Computed values

r²SCAN with spin-orbit coupling predicts that AgGaTe2 [I-42d] has a valley splitting of the valence edge in r2SCAN of 0.000 meV.